Computed values

| compound | space group | system | theory | result |
|---|---|---|---|---|
| Cu$_{6}$TeSe$_{6}$ | R$\bar{3}$m, rhombohedral | - | SevenNet-l3i5 (machine-learned potential) | lowest optical-branch frequency at the BZ center (negative for an imaginary mode) 28.55 cm^-1 |
| MnRhPtGa | F$\bar{4}$3m, cubic | at the lattice parameters of MnRhPtAl | r²SCAN | lowest optical-branch frequency at the BZ center (negative for an imaginary mode) 152.5 cm^-1 |
| Sc$_{2}$In$_{2}$Al$_{3}$N$_{7}$ | R3m, rhombohedral | - | GGA-PBEsol | lowest optical-branch frequency at the BZ center (negative for an imaginary mode) 73.18 cm^-1; mean clamped-ion dielectric constant 8.113; κ$_{l}$,avg (300 K) 9.229 W/(m·K); phonon thermal conductivity perpendicular to the c-axis at 300 K 10.42 W/(m·K); average lattice thermal conductivity of the isotopically pure crystal at 300 K 9.235 W/(m·K); isotropically averaged refractive index n(λ → ∞) 2.848 |
| ordered Ga$_{0.375}$Al$_{0.625}$ | Cmmm, orthorhombic | - | GGA-PBEsol | lowest optical-branch frequency at the BZ center (negative for an imaginary mode) 72.27 cm^-1; electron-phonon coupling parameter 0.690; conduction-electron mean free path at 300 K 10.72 nm |
| 1T-hafnium disulphide | P$\bar{3}$m1, trigonal | external pressure of 8 GPa | rVV10 | lowest optical-branch frequency at the BZ center (negative for an imaginary mode) 161.2 cm^-1 |
| ordered Sr$_{0.5}$Ca$_{0.5}$O | P4/mmm, tetragonal | external pressure of 4 GPa | r²SCAN | lowest optical-branch frequency at the BZ center (negative for an imaginary mode) 155.0 cm^-1; κ$_{l}$,avg (300 K) 12.49 W/(m·K); phonon thermal conductivity perpendicular to the c-axis at 300 K 13.13 W/(m·K); κ$_{L}$,c(300 K) 11.20 W/(m·K); average lattice thermal conductivity of the isotopically pure crystal at 300 K 12.62 W/(m·K) |
| LaAl2Ge2 | P-3m1 | - | HSE | lowest optical-branch frequency at the BZ center (negative for an imaginary mode) 102.5 cm^-1 |
| Sr$_{2}$ScSbO$_{6}$ | I4/m, tetragonal | ε$_{biax}$ = -0.8% in the (110) plane | GGA-PBEsol | lowest optical-branch frequency at the BZ center (negative for an imaginary mode) -69.67 cm^-1; mean clamped-ion dielectric constant 4.270; isotropically averaged refractive index n(λ → ∞) 2.066 |
| TiTa4 | R-3m | - | GGA-PBEsol | lowest optical-branch frequency at the BZ center (negative for an imaginary mode) 93.37 cm^-1; phonon-induced electrical resistivity parallel to the basal plane at 300 K 40.28 μΩ cm; phonon-limited electrical resistivity ρ$_{c}$ at 300 K 37.76 μΩ cm; electron-phonon coupling parameter 1.418; conduction-electron mean free path at 300 K 1.638 nm |
| L12 NiPt$_{3}$ | - | - | r²SCAN | lowest optical-branch frequency at the BZ center (negative for an imaginary mode) 118.8 cm^-1 |
| tetragonal Ru2TbB2 | I4/mmm | uniaxial strain ∥ [110]: -0.5% | GGA-PBEsol | lowest optical-branch frequency at the BZ center (negative for an imaginary mode) 101.0 cm^-1 |
| In$_{2}$Ga$_{2}$S$_{3}$Se | P3m1, trigonal | external pressure of 3 GPa | rVV10 | lowest optical-branch frequency at the BZ center (negative for an imaginary mode) 28.33 cm^-1 |
| Co2HfSi2 | I4/mmm | +1.5% biaxial strain in the (100) plane, other dimensions held | r²SCAN | lowest optical-branch frequency at the BZ center (negative for an imaginary mode) 132.4 cm^-1 |
| α-copper indium selenide | - | +2.4% biaxial strain parallel to (110), zero out-of-plane strain | PET-OMat-S (machine-learned potential) | lowest optical-branch frequency at the BZ center (negative for an imaginary mode) 56.34 cm^-1 |
| Hf3VCN2 | I4mm | - | MACE-MPA-0 (machine-learned potential) | lowest optical-branch frequency at the BZ center (negative for an imaginary mode) 123.4 cm^-1 |
| Mg$_{4}$YSc$_{3}$Ir$_{2}$ | Amm2, orthorhombic | ε$_{biax}$ = -2.25% in the (010) plane | GGA-PBEsol | lowest optical-branch frequency at the BZ center (negative for an imaginary mode) 85.92 cm^-1 |